Calculated properties

When a germanium-on-indium substitution (Ge_In) in Y6In2N (#225) (substituted fraction x = 1/8) is calculated with PET-OMat-S (machine-learned potential), the substitution energy is 0.04 eV.
We ran vdW-DF-C09 on YGa3Al2(11-20) (#164) (9.0 Å slab) and found that its calculated band gap is 0.00 eV.
We ran DFT (r2SCAN) on Fe5Ni4 (#139) and found that its density of states within about 0.4 eV of the Fermi level is 0.651 states/eV per atom, its spin polarisation near the Fermi level is -59.22 % and its largest spin moment on one atom is 3.026 μB.
When Mg4PdBi(0 0 1) (#15) (10.5 Å slab) is calculated with TM (remark: doubtful: it includes the strain energy of another functional's geometry), the surface energy is 0.96 J/m2.
When Ti3Nb3Si4 (#38) is calculated with DFT-PBEsol, the density of states within about 0.4 eV of the Fermi level is 0.420 states/eV per atom.
When Zr2TiGa2 (P4/mbm) is calculated with BEEF-vdW (remark: doubtful: it includes the strain energy of another functional's geometry), the formation energy is -0.48 eV/atom.
We ran rVV10 on a sheet of AuNbS3 (P21/m) (1 layer) and found that its formation energy is -0.64 eV/atom.
When the (010) surface of La2InGe (Amm2) (13.9 Å film) is calculated with HISS, the calculated band gap is 0.00 eV.